First-principles data

Compound	Symmetry	System	Method	Remark	Result
Ru (ruthenium metal)	P63/mmc, hexagonal	indium as a solute on the (0001) face, dense-packed B step with triangular microfacets, non-reconstructed (01-19) vicinal with an A-B-A-B step sequence and 10.5 Å mean step spacing, hcp-site In_ad on the terrace, one every 8.1 Å of step	PBEsol	converged only to about 0.04 eV	change in work function (Φ − Φ_clean) -0.17 eV
gaseous ZrCl3(NH2)	-	name: amidotrichlorozirconium	CCSD(T)//ωB97X-D3(BJ)	not checked against measurements	vertical IP 10.51 eV; adiabatic ionisation energy 9.79 eV; electron affinity at the fixed neutral geometry 0.47 eV; adiabatic electron affinity 1.01 eV; anion vertical electron detachment energy (VEDE) 1.57 eV
Ni5Al3	Cmmm, orthorhombic	random vacancies on the Ni sublattice, 6.2 defects per 100 lattice sites, i.e. 10% of the Ni sublattice	LDA on PBEsol geometries	a cell changed shape, which a film might not allow	Fermi-level DOS per atom 0.48 states/(eV atom)
AlN(10-10) with all Al on-top sites singly occupied by NH2 and all N on-top sites by H	-	band of the N-H stretch of hydrogen-bonded NH2 bonded to Al (one mode per cell) at the reacting site after the step N-H* + HfCl4 → N-HfCl3* + HCl, in-plane cell area of 0.9 nm²	HSE06-D3(BJ)	the product may have lower forms	band position (harmonic approximation) 3409 cm^-1
surface dissociation step CC(O)CCO(ad) → 2 CCO(ad) on molybdenum(321)	-	-	r2SCAN+rVV10//rev-vdW-DF2	not checked against measurements	reaction energy E_rxn, non-interacting separate adsorbates -0.42 eV
ordered Hf0.5Zr0.5O2	Pc, monoclinic	defect pair of a Mg substitutional on Hf and a C substitutional on O (Mg(Hf)–C(O)), polar orthorhombic phase, Hf and Zr in alternate (001) planes, charge +2, at a 3-fold site of O, C1 symmetry, local vibrational mode: the 3rd highest of 3	HSE06 at r2SCAN's lattice	its lab check passed, but had no case like this; may lie within the host's longitudinal optical band	harmonic wavenumber ν̃ 824 cm^-1
ferroelectric orthorhombic hafnia	-	O interstitial (O(i)), charge +1, spin 1/2, about C1 symmetry, nucleus: Hf with 7 O at 2.03 to 2.25 Å, 4.56 Å from the atom with the most spin	HSE06	this charge is never the stable one; the electron may be partly the host's own; the isotropic part lacks core polarization	¹⁷⁷Hf A-tensor eigenvalue of smallest magnitude 4.13 MHz; hafnium-177 hyperfine interaction tensor eigenvalue with the middle absolute value 4.18 MHz; principal component of A(¹⁷⁷Hf) with the largest absolute value 6.71 MHz
amorphous InGaZnO4 (cooled at 270 K/ps)	-	O atom (bonded to 1 In, 1 Ga and 1 Zn at 1.92 to 2.07 Å), defect-free, quenched sample 7	r2SCAN with semicore states	such values missed their lab check; a learned potential made the glass; the sign means little, as η is near 1	¹⁷O NMR quadrupolar coupling parameter C_Q -5.65 MHz
bare, unpassivated (001) surface of the C54 polymorph of TiSi2	-	surface Ti atom (bonded to H and 8 Si; 0.1 Å below the adsorbate-free surface's top heavy atom) beside intact adsorbed acetone, areal coverage of 0.64 per square nanometer	r2SCAN on r2SCAN+rVV10 geometries	the thin slab distorts; the surface is metastable, as it has a lower form	atoms-in-molecules (AIM) charge on Ti in the ground state 1.22 e; q_Bader(Ti) with the core hole (hole charge included) 0.81 e
SiMe4 adsorbed on Si(110), with one H on each top Si atom	-	coverage 0.80 per nm², intact	ωB97M-V//r2SCAN+rVV10	not checked against measurements	electronic adsorption energy ΔE_ads, exothermic negative -0.34 eV
Ga vacancy near the interface of Al2O3 on GaN(0001)	-	1.6 Å into the GaN from interface 2 (N-face (000-1) GaN against Al2O3), site bonded to 4 N	HSE06	one site in one model; the defect moves or rebonds away from this site; this method missed its lab check; includes rebonding	Franck–Condon (vertical) charge transition level, +3 → +2, above the GaN valence band edge 2.17 eV; relaxation energy after the vertical transition from charge +3 to +2 1.13 eV; Franck–Condon (vertical) charge transition level, +2 → +3, above the GaN valence band edge -0.09 eV; relaxation energy after the vertical transition from charge +2 to +3 1.13 eV; ΔQ = (Σ mi ΔR_i²)^½ between charge states +3 and +2 4.1 amu^½ Å
W(NtBu)2(NMe2)2 adsorbed on fluorinated β-Ga2O3(010), with 2.9 terminal F and 8.7 bridging F per nm²	-	molecular adsorption, coverage 0.49 nm⁻²	ωB97M-V//r2SCAN+rVV10	not checked against measurements; the surface is metastable, as it has a lower form	electronic adsorption energy ΔE_ads, exothermic negative -3.34 eV
the gas-phase oxidative addition CuCl + H2O → CuH(OH)Cl	-	-	transition-state theory with Eckart tunneling on CCSD(T)//ωB97X-D3(BJ)	the same calculation in ωB97M-V missed its lab check on rates; needs a change of spin, so may be far slower; may be far slower at low pressure; a path in another spin may be far faster; its basis overbinds saddles with such heavy atoms, so the barrier is probably too low	log10 k_HPL (triplet pathway, T = 100 °C, k in cm³/molecule/s) -52.3; log10 k_HPL (triplet pathway, T = 200 °C, k in cm³/molecule/s) -43.7; log10 k_HPL (triplet pathway, T = 300 °C, k in cm³/molecule/s) -38.1; log10 k_HPL (triplet pathway, T = 400 °C, k in cm³/molecule/s) -34.0
InP (indium(III) phosphide)	F-43m, cubic	[100] tensile test at a constant confining pressure of 4 GPa, other stresses relaxed, stress and strain measured from the hydrostatically compressed state	r²SCAN	-	ρv² of the slowest elastic wave at 20% elongation 2.4 GPa; ρv² of the slowest elastic wave at 25% elongation -0.4 GPa
one Bi atom on a free-standing trigonal-prismatic (1H) WS2 monolayer with two adjacent S top-bottom pairs missing	-	-	r2SCAN+rVV10	this method missed its lab check; a lower state that displaces an atom of the sheet isn't counted	binding energy at the most stable site, relative to the free atom (positive = bound) 2.77 eV; energy at the most stable site relative to bulk Bi -0.22 eV; energy at the most stable site relative to an adatom on the pristine sheet -2.50 eV
zincite (zinc(II) oxide)	-	As substitutional on O (As(O)), charge +1, spin 1, about C1 symmetry, nucleus: O with 4 Zn at 1.93 to 2.00 Å, 3.26 Å from the atom with the most spin, mean of 3 alike	PBEsol on HSE06 geometries	-	¹⁷O Fermi contact term -7.68 MHz; ¹⁷O dipolar hyperfine coupling T (A∥ = a_iso + 2T) -4.90 MHz; ¹⁷O CQ -0.92 MHz; local spin population from Voronoi analysis 0.062 electrons
polar Pca2₁ phase of Hf0.5Zr0.5O2 with 3.12 cat.% Co and compensating vacancies on 1.56% of O sites	-	fully relaxed, one Zr16Hf15CoO63 special quasirandom structure (SQS), single-domain, x_1 along the long axis and x_3 along P, with P referenced to fluorite	r²SCAN	not checked against measurements	piezoelectric coefficient e33 -1.24 C/m2; piezoelectric coefficient e31 -1.73 C/m2; piezoelectric coefficient e32 -1.65 C/m2; piezoelectric coefficient e15 -0.28 C/m2; piezoelectric coefficient e24 0.65 C/m2
wurtzite gallium(III) nitride	P63mc, hexagonal	interstitial O atom (O(i)), charge state 0, defect concentration 1×10²⁰ cm⁻³, orientational average	PBEsol (partly with r2SCAN force constants) + T-matrix and Boltzmann transport	the same calculation in r2SCAN missed its lab check; rough, as an atom is too loosely held to be harmonic	lattice contribution to thermal conductivity at 300 K including boundary scattering with Lb = 20 nm 16.5 W/(m K); lattice contribution to thermal conductivity at 300 K including boundary scattering with Lb = 100 nm 35.8 W/(m K); lattice contribution to thermal conductivity at 300 K including boundary scattering with Lb = 1000 nm 60.0 W/(m K)
dissociative electron attachment to gas-phase CrO2Br2 yielding CrOBr2⁻ + O	-	-	r2SCAN-D4//ωB97X-D3(BJ)	not checked against measurements; the double hybrid and the other functionals disagree	thermochemical threshold at 0 K 2.04 eV
amorphous SiO2 with 4.1 OH/nm²	-	inhibitor layer of (3-aminopropyl)triethoxysilane (bound by APTES + H* → SiC7H18NO2* + C2H6O), A = 1.45 nm² per cell	HSE06-D3(BJ)//r2SCAN+rVV10	r2SCAN+rVV10 missed its lab check on layers' densities and losses; one patch of a glass that a learned potential made; the slab has a lower form	incremental reaction energy per molecule from 0 to 0.7 molecules per nm² -1.52 eV; incremental reaction energy per molecule from 0.7 to 1.4 molecules per nm² -1.36 eV; incremental reaction energy per molecule from 1.4 to 2.1 molecules per nm² -0.26 eV
CH3CH2CHC* dissociation to CH3CHCHC* and H* on NiSi(010) with mixed Ni/Si termination (indexed with b < a < c)	-	-	RPBE//rev-vdW-DF2	not checked against measurements	reaction energy E_rxn, non-interacting separate adsorbates -0.03 eV
polar orthorhombic (Pca21) ZrO2 with N on 3.12% of the anion sites and F on 3.12% of the anion sites	-	fully relaxed Zr32O60N2F2 supercell	r2SCAN+rVV10	not checked against measurements	a-axis lattice parameter 5.272 angstrom; cell parameter b 5.069 angstrom; cell length c 5.099 angstrom
free pair of neutral nitrogen and vanadium atoms	-	b = 0 trajectory on the lowest electronic state found, as a function of relative translational energy	scalar-relativistic MP2	not checked against measurements	apsis of the collision at 1000 eV 0.3471 angstrom; apsis of the collision at 3000 eV 0.2141 angstrom
H interstitial near the nitrided SiO2/4H-SiC interface on the polar (0001) and (000-1) faces	-	2.1 Å into the 4H-SiC from interface 2, the C face, (000-1), of 4H-SiC against nitrided SiO2, bonded to 1 C at charge +1, bonded to 1 C at charge -1	HSE06	one site in one model	net spin magnetic moment in charge state -1 0.00 μ_B; closest-neighbor bond length of the H atom, to C, charge state -1 1.111 angstrom; partial charge of the hydrogen atom from intrinsic atomic orbitals, charge state -1 0.22 e
gas-phase reaction BCl2I → BClI + Cl	-	-	a collision-limit estimate on r2SCAN-D4//PBE0-D3(BJ)	not checked against measurements	log₁₀ of the upper-bound high-pressure-limit rate coefficient in s⁻¹ at 200 °C -35.0; log₁₀ of the upper-bound high-pressure-limit rate coefficient in s⁻¹ at 300 °C -25.9; log₁₀ of the upper-bound high-pressure-limit rate coefficient in s⁻¹ at 400 °C -19.5
CN on the (111) surface of rhodium precovered with 5.0 CH3C species per nm²	-	in-plane cell area 1.01 nm²	r2SCAN+rVV10//rev-vdW-DF2	the same calculation in rev-vdW-DF2 missed its lab check on clean surfaces; the slab's lower magnetic state isn't used	formation energy (gas-phase references: CH4, NH3, H2) 2.27 eV; adsorption energy relative to that on the clean surface (positive = destabilized) -0.05 eV
RhSi (rhodium silicide)	Pnma, orthorhombic	Si interstitial (Si(i))	r2SCAN + transition-state theory with r2SCAN vibrations	this method missed its lab check on diffusion in compounds	lg D of the migrating defect in the [001] direction (c axis), D in cm² s⁻¹, 300 °C -6.3
wurtzite ZnO with Sr on 25% of the cation sites	-	stress-free, one quasi-random Zn36Sr12O48 cell, single domain	LDA	not checked against measurements	piezoelectric coefficient e33 1.43 C/m2; piezoelectric coefficient e31 -0.78 C/m2; piezoelectric coefficient e15 -0.59 C/m2; thin-film piezoelectric stress constant e31,f (clamped) -1.62 C/m2
amorphous HfO2 capacitor with TiN(001) electrodes and 5.2 excess O atoms per nm²	-	Hf atom (bonded to 8 O at 2.07 to 2.42 Å; 3.3 Å into the amorphous HfO2 from the electrode's outer plane) in a stack	LAK ΔSCF on r2SCAN geometries	atoms' shifts narrowly missed their lab check; one small model of the interface; the stack has a lower, rebuilt form; the shift's zero is unsure by a few tenths of an eV; the frozen core made Hf's shifts 21% too large in test molecules	Hf 4f binding energy shift relative to the average in amorphous HfO2 at 3 to 5.5 Å from the metal 0.61 eV
the reaction SiHBr* → SiBr* + H* on Si-terminated TaSi2(10-12)	-	-	harmonic transition-state theory on optB88-vdW//rev-vdW-DF2	the same calculation in rev-vdW-DF2 missed its lab check on barriers	300 °C reverse rate constant per site at unit coverages, log10(k/s⁻¹) 10.6
amorphous In-Zn-O with In:Zn = 5:1	-	In atom (bonded to 6 O; 3.92 Å from the defect) at interstitial H (charge -1; as H on metal; nearest metals In at 1.9 Å, In at 2.3 Å, Zn at 2.6 Å, Zn at 2.9 Å and In at 3.2 Å)	HSE06 on r2SCAN geometries	such values missed their lab check, which had only other elements; a learned potential made the glass; usually not the lowest form at this charge	¹¹⁵In nuclear quadrupole coupling constant (C_Q) -285 MHz
cyclopentadienyl on NiAl(110) with mixed Al–Ni termination	-	in-plane cell area 1.64 nm²	rev-vdW-DF2	not checked against measurements	adsorbate formation energy averaged over the layer, 5.5 nm⁻², with chemical potentials set by CH4(g) and H2(g) 6.39 eV